First-principles data

crystal & space group & case & method & remark & result \\
\hline
MoTe$_{2}$ & - & As incorporated on the Te sublattice in a sheet, with 7.14% arsenic & DFT (PBE) & doubtful & electron work function 5.00 eV \\
trigonal Mo$_{4}$S$_{2}$Se$_{5}$Te & P3m1 & - & GFN1-xTB (tight binding) & doubtful: it relaxed to a cell whose proportions differ from the given one's by over 8% & theoretical maximum bandgap in the neighbourhood of the Fermi energy 0.439 eV; theoretical energy gap between occupied and unoccupied states 0.439 eV \\